Within r²SCAN, Mg3PtAg2 (P-3m1) (remark: the crystal is unstable) is found to have a ΔE for loss of Mg(s) of 0.33 eV per Mg atom.

Au1 Mg4 Rh3 (I4/mmm) was studied in r²SCAN, where its ΔE for loss of Mg(s) equals 0.85 eV per Mg atom and its first-step mass loss due to Mg release equals 2.7 %.

As6 Mg4 Rh7 (Im-3m) was studied in r²SCAN, where its ΔE for loss of Mg(s) equals 1.21 eV per Mg atom and its first-step mass loss due to Mg release equals 7.7 %.

Within r²SCAN, Cu1 Mg4 Pt1 (I422) (remark: the crystal is unstable) is found to have a ΔE for loss of Mg(s) of -0.21 eV per Mg atom.